Simulation summary

harmonic transition-state theory on r2SCAN+rVV10//rev-vdW-DF2 predicts that MoOCl4* → MoOCl3* + Cl* over Si-terminated tetragonal MoSi2(112) in the presence of 3.2 N(CH3)2 per nm² (1.24 nm² cell) (remark: the same calculation in rev-vdW-DF2 missed its lab check on clean surfaces' barriers; the barrier may be too high, as the path starts above the reactants' lowest state; the surface itself rearranges; may be too fast, as any rise to the separated fragments isn't counted) has a log10 of the forward rate constant in s⁻¹ at 200 °C of 7.1, a log10 of the forward rate constant in s⁻¹ at 300 °C of 7.9, a log10 of the forward rate constant in s⁻¹ at 400 °C of 8.4 and a log10 of the reactive sticking probability at 300 °C, assuming no blocking by the layer of 0.0. DFT-HSE06 gives a Co-for-Ge substitution in tetragonal germanium(IV) oxide (net spin 1 μB at charge 0 and 0 μB at charge -1) a (-/0) CTL above the VBM of 1.15 eV and a (-/0) CTL below the CBM of 2.62 eV. DFT-PBEsol predicts that one Co adatom on strained Pt(111) (ε_xx = ε_yy = +1.5%) (remark: the same calculation in r2SCAN+rVV10 missed its lab check on metal adatoms) has a ΔE_ads from the free atom (negative = exothermic) of -4.631 eV. DD-r2SCAN + one-dimensional multiphonon theory with HSE06 coupling gives interstitial H in zinc-blende GaP (F-43m) (net spin 1 μB at charge 0 and 0 μB at charge -1, in a metastable form at charge 0) (remark: one charge is never the lowest (negative U); from an extrapolated curve; such values missed their lab check badly, and real capture can be far faster) a hole-capture cross section of the -1 charge state at 300 K, direct multiphonon process of 3.4e-15 cm². RPBE predicts that C diffusion along the coincidence interface of Cu(111) with Mo(110) (matched at 10:8 surface cells, rotated by 5.3°, Mo strained by 0.3% and -1.7%) (remark: the same calculation in r2SCAN missed its lab check; an idealized interface) has an activation energy Q for diffusion parallel to [-101], incl. any defect formation of 0.98 eV, an activation energy Q for diffusion parallel to [1-21], incl. any defect formation of 1.22 eV, an activation energy in the easiest direction minus the bulk value of -0.08 eV and an effective boundary activation energy with segregation, Q_gb + E_seg, minus the bulk activation energy (lowest-Q direction) of -2.17 eV. r2SCAN molecular dynamics gives one impact of a neutral 50 eV Ar atom on Si0.5Ge0.5(100)-p(2×2) (clean, buckled dimers) (incident at 75° from the normal, on a line that passes 1.37 Å from Ge 1.4 Å below the top and 1.78 Å from Si 0.9 Å below the top, slab at 0 K) (remark: one trajectory, not a mean) a maximum depth d_max of Ar below the topmost host atom (negative above it) of 0.25 Å, a r_min(projectile–Ge) over the trajectory of 1.91 Å, a r_min(projectile–Si) over the trajectory of 2.55 Å, a peak recoil kinetic energy of any single Si atom in the slab of 0.13 eV and a peak recoil kinetic energy of any single Ge atom in the slab of 0.98 eV. DFT-PBEsol gives layered hexagonal (held flat) AlN with Li on 12.5% of the cation sites and Hf on 25% of the cation sites (stress-free, one quasi-random Al30Hf12Li6N48 cell) (remark: not checked against measurements) a total energy difference with respect to the wurtzite phase of 8.1 meV per formula unit. DFT-r2SCAN gives an In atom (bonded to 6 O at 2.09 to 2.26 Å) in In-Ga-Zn oxide (amorphous, 5:1:6 metal atomic ratio) (defect-free, quenched sample 7) (remark: such values missed their lab check, which had only other elements; a learned potential made the glass) a ¹¹⁵In NQCC (C_Q) of 121 MHz and an electric field gradient asymmetry parameter of 0.43. DFT-HSE06 gives a N-for-O substitution in ordered Hf0.5Zr0.5O2 (Pc, monoclinic) (on the O site with 2 Hf + 2 Zr neighbours at a mean 2.19 Å, net spin 0 μB at charge +7 and 1 μB at charge +6, in a metastable form at charge +6) (remark: it has rearranged away from the named sites; one charge is never the lowest (negative U); an unsure charge correction; a lower structure may be missing) a (6+/7+) CTL above the VBM of 3.77 eV and a (6+/7+) CTL below the CBM of 1.85 eV. ωB97X-D3(BJ) predicts that the gas-phase protolysis Si(CH3)4 + N2H4 → Si(CH3)3(NHNH2) + CH4 has a distance between the Si and C atoms of the reacting bond in the first reactant of 1.88 Å, a first-reactant Mayer bond order for the Si–C bond that undergoes reaction of 1.12, a Hirshfeld charge q_Si in reactant 1 of 0.39 e, a d(H–N) of the reacting bond in the second reactant of 1.02 Å and a Mayer bond order of the reacting H-N bond in the second reactant of 0.99. B3LYP-D4/C-PCM gives the TS1 structure for attack of HF on Si(OH)3-N(CH3)SiH3 (a molecular model of SiCN) leading to Si–N cleavage in water (3 further explicit waters, etchant at 1 mol/L, associative path; at this point: Si-F forms) a Si–N distance to the leaving group of 1.881 Å, an abs(ν_imag) of 140 cm^-1, a silicon–fluorine separation along the forming bond of 2.427 Å and an attack angle relative to the bond to the leaving group of 179 °. ωB97X-D3(BJ) predicts that the activated complex in the gas-phase protolytic reaction between HfCl4 and CH3SH that yields Hf(CH3S)Cl3 and HCl (singlet path) has an interatomic distance R(H-Cl) of the incipient bond of 1.41 Å and a Mayer bond order of the forming H-Cl bond of 0.66. DFT-HSE06 gives a Nb-for-W substitution in 2H-tungsten(IV) sulfide (P63/mmc, hexagonal) (remark: may be too deep; less sure for a partly filled d or f shell; this method missed its lab check) a (-/0) CTL above the VBM of 0.10 eV. LAK on r2SCAN geometries predicts that an O atom (bonded to 1 In, 2 Ga and 1 Zn; 2.78 Å from the defect) at an O vacancy (charge +2; the missing O was bonded to 2 In and 1 Ga; nearest metals In at 2.0 Å, In at 2.3 Å, Ga at 2.5 Å, In at 3.1 Å and In at 3.4 Å) in In-Ga-Zn oxide (amorphous, 2:1:1 metal atomic ratio) (remark: such values missed their lab check; a learned potential made the glass; includes a lasting rearrangement of the glass) has a nuclear quadrupole coupling constant C_Q of ¹⁷O of 2.30 MHz. RPBE-D3//r2SCAN+rVV10 gives SiMe3Cl adsorbed on GaN(10-10), with one F on each top Ga and one H on each top N (coverage 1.01 per nm², intact) (remark: not checked against measurements; at best metastable, as a reacted form is lower in r2SCAN+rVV10) an energy of adsorption, negative when adsorption is favorable of -0.61 eV. optB86b-vdW gives a ZrSSe/HfSe2 van der Waals bilayer midway between AbC AbC and AbC BcA stacking, upper ZrSSe layer with S facing HfSe2, Se facing vacuum and Zr in between (sites lettered from the bottom, anions in capitals, strained to a common lattice) (remark: not checked against measurements; sensitive to the choice of valence shells) an energy difference ΔE from the AbC AbC configuration of 28.56 meV per unit cell and a vertical separation between the closest atomic planes of neighboring layers of 3.137 Å. DFT-r2SCAN predicts that a suspended (101)-oriented film, 1.12 nm in thickness, of copper dialuminide (I4/mcm, tetragonal) (18 atomic layers, both faces Al-terminated and cut 0.34 Å above the next Cu layer, with 4.3 N atoms/nm² adsorbed in an ordered layer on the top face) (remark: partly reconstructed from the ideal cut) has a relaxed interlayer distance between layers 1 and 2 from the top of 0.265 Å, a relaxed interlayer distance between layers 2 and 3 from the top of 0.151 Å and a relaxed interlayer distance between layers 3 and 4 from the top of 1.418 Å. HSE06 on r2SCAN+rVV10 geometries predicts that polar orthorhombic (Pca21) HfO2 with Ti on 6.25% of the cation sites (clamped to the polar phase's (001) plane at 0% biaxial strain, in its own lowest orientation, one quasi-random Hf30Ti2O64 cell) (remark: not checked against measurements) has a calculated band gap (counting any defect levels) of 4.67 eV. rev-vdW-DF2 on r2SCAN+rVV10 geometries predicts that single V atom on Se-deficient freestanding monolayer GaSe, one Se atom removed from the top surface (remark: not checked against measurements; a trap on the path costs more to leave; from below, a trap on the path costs more to leave; assumes that the spin changes freely; leaving the opening costs more) has a through-sheet diffusion barrier from above, starting at the landing site of 1.03 eV and a bottom-to-top penetration barrier (E_b) from the as-landed adsorbed state of 0.23 eV. r2SCAN-D4/SMD//B3LYP-D4 gives the oxidative attack of the ClO⁻ ion in water on the Si–Si bond of Si(OH)2-Si at a (100)-type edge of the hydrogen-terminated Si10 cage model of silicon (3 further explicit waters, etchant at 1 mol/L, an alternative to the lowest path found, multistep oxidation) (remark: this method missed its lab check; only the oxidant's O transfer was searched, and its Cl transfer may be much faster) a Gibbs free energy of activation ΔG‡ at 25 °C for the greatest climb from the reactants or any previously reached minimum of 46.1 kJ/mol. DFT-r2SCAN predicts that interstitial O near the interface of SiO2 on the polar faces of 4H-SiC (4.9 Å into the 4H-SiC from interface 2, the C face, (000-1), of 4H-SiC against SiO2, bonded to 1 C + 2 Si at charge +2, bonded to 3 Si at charge -2) (remark: one site in one model; the same calculation in HSE06 missed its lab check) has an ε(0/-2) − E_VBM, 4H-SiC of 2.35 eV. DFT-HSE06 gives a Sr-for-Hf substitution neighboring an interstitial Li atom in monoclinic hafnium(IV) oxide (P21/c, monoclinic) (charge 0, spin 1/2, about C1 symmetry, nucleus: O with 1 O at 2.11 Å and 4 Hf at 2.17 to 2.70 Å, with the most spin) (remark: this charge is never the stable one) a ¹⁷O A-tensor eigenvalue of smallest magnitude of 8.05 MHz, a ¹⁷O principal hyperfine coupling constant (middle by magnitude) of 9.49 MHz, a largest-magnitude principal value of the ¹⁷O hyperfine tensor of -256 MHz and a core-polarization contribution to the ¹⁷O isotropic hyperfine coupling constant of 75.9 MHz. r2SCAN-D4/SMD//B3LYP-D4 predicts that acid hydrolysis of the Si-O bond of Si(CH2CH2CF3)(OH)2-OSiH3 by H3O⁺ in water (cluster model of a low-k film or silane monolayer) (3 further explicit waters, etchant at 1 mol/L, associative path) (remark: this method missed its lab check; the change with temperature is unreliable; probably too high, as the hydronium must stay beside the bond) has a decadic logarithm of the Eyring–Polanyi rate per bond in s⁻¹ at 80 °C with etchant at 1 mol dm⁻³ of -2.6 and a decadic logarithm of the Eyring–Polanyi rate per bond in s⁻¹ at 160 °C with etchant at 1 mol dm⁻³ of -1.9. binary-encounter-Bethe (BEB) theory on Hartree-Fock orbitals with an ωB97M-V threshold predicts that gaseous SnCl2(OMe2) (name: dichloro(dimethyl ether)tin) (remark: this method missed its lab check) has a maximum total electron-impact ionization cross section of 17.1 Å². r2SCAN+rVV10 gives the etch step (*Ge)2(*SiF)SiF + F(g) → (*Ge)(*SiF)SiF2 + *Ge• (F• breaking the Si-Ge back bond, from the Si side; Ge in place of two of the site's Si neighbours) on F-terminated Si(100)-(2×1), one F per dimer atom (1.18 nm² cell) (remark: its electronic state is in doubt) a zero-point energy correction to the reaction energy, from separated reactants to product of 0.06 eV. r2SCAN-D4/SMD//B3LYP-D4 gives Si–C bond cleavage by aqueous HF2⁻ in the low-k organosilicate cluster model Si(CH3)(OH)2-CH3 (3 further explicit waters, etchant at 1 mol/L, associative path) (remark: this method missed its lab check) a Gibbs free energy of activation ΔG‡ at 25 °C for the greatest climb from the reactants or any previously reached minimum of 141.9 kJ/mol and a decadic logarithm of the Eyring–Polanyi rate per bond in s⁻¹ at 25 °C with etchant at 1 mol dm⁻³ of -12.1. rev-vdW-DF2 predicts that the band of the antisymmetric La-O stretch of O bonded to three La and Mo (mixed with the bend of OH bonded to three La; skeletal bend at Mo bonded to Cl and four O; one mode per cell) at the reacting site after the step O-H* + MoO2Cl2 → O-MoO2Cl* + HCl on hydroxylated hexagonal La2O3(0001) surface with 10.0 OH/nm² (1.2 nm² cell) (remark: not checked against measurements; one of several forms of this termination; the product may have lower forms; less sure, as it couples to atoms that were held) has an integrated IR absorption intensity per cell, polarised along the surface normal of 0.0 km/mol. r2SCAN+rVV10 predicts that wurtzite GaN co-doped with Li (4.17% of cation sites) and Ta (4.17% of cation sites) (stress-free, one quasi-random Ga44Li2Ta2N48 cell, uniform polarization reversal through the layered hexagonal structure) (remark: this method missed its lab check; real films switch at far lower fields) has an intrinsic switching field from the maximum slope of the energy path, forward of 33.6 MV/cm and a backward-switching intrinsic E_c, from the steepest gradient of the energy–polarization path of 31.5 MV/cm. r2SCAN+rVV10 gives an N-Si2 dangling bond near the polar Al0.25Ga0.75N/Si3N4 interfaces (4.8 Å into the amorphous Si3N4 from interface 2, the N face, (000-1), of Al0.25Ga0.75N against Si3N4, total charge 0, reaction: N-H + H′2 → N-H′ + HH′) (remark: one path at one site in one model; more than one step, with one saddle converged; HSE06 and r2SCAN have different tops; not checked against measurements) an energy of the transition state with respect to a lone neutral passivated site and a free H2 molecule of 2.14 eV. DD-RSH-CAM predicts that interstitial Li in PbZrO3 (Pbam) (remark: this charge state isn't settled) has a closest lithium–oxygen distance, charge state -1 of 1.94 Å. DFT-r2SCAN predicts that a Ga atom (bonded to 4 O; to 5 O without the defect; 3.43 Å from the defect) at interstitial H (charge +1; as a hydroxyl; nearest metals Ga at 2.5 Å, Ga at 2.6 Å, Ga at 2.7 Å, Zn at 2.9 Å and Ga at 2.9 Å) in Ga-Zn-O in the amorphous phase (Ga:Zn at. ratio 2:1) (remark: not checked against measurements; a learned potential made the glass; includes a lasting rearrangement of the glass; without the cell's charged background, about 0.2 eV higher per unit of positive charge; with the core hole its sign may differ) has an initial-state Ga 1s core-level binding energy shift relative to the Ga average in the defect-free film of 0.30 eV and a ΔE_B(Ga 1s, initial state) with respect to the same site in the defect-free cell of 0.23 eV. RPBE//r2SCAN+rVV10 predicts that the ligand transfer F* + Al(C2H5)3 → C2H5* + AlF(C2H5)2, which hands C2H5 to a top Hf atom (originally bonded to 6 F) on amorphous HfF4 (1.39 nm² cell) (remark: not checked against measurements; one site of one small amorphous model) has an E_ads before reaction (negative = bound) of 0.16 eV, a reaction energy from the separated reactants to the separated products of 0.33 eV, a ΔE from separated reactants to adsorbed products, prior to desorption of -0.26 eV and an E_des(product) of 0.59 eV.